We ran optB88-vdW//rev-vdW-DF2 on CH₃NCH₂(ads) on TaSi₂(101̄2) with Si termination (remark: the same calculation in rev-vdW-DF2 missed its lab check) and found that its binding energy to the surface (negative if bound) is -1.94 eV and its formation energy w.r.t. CH₄(g) + NH₃(g) + H₂(g) is 1.11 eV. When SiMe3Cl adsorbed on aminated monoclinic HfO2(001), with 3.8 bridging NH2 and 3.8 bridging OH per nm² (coverage 0.95 per nm², intact) is calculated with rev-vdW-DF2//r2SCAN+rVV10 (remark: not checked against measurements; the surface is metastable, as it has a lower form; at best metastable, as a reacted form is lower in r2SCAN+rVV10), the ΔE_ads (negative means binding) is -0.43 eV.